DFT results

1. C12H12O3S [P-1]: r²SCAN+rVV10 computed least direct gap 3.37 eV
2. LiCoRuF6 [P-31c]: HSE06 hybrid DFT computed least direct gap 2.65 eV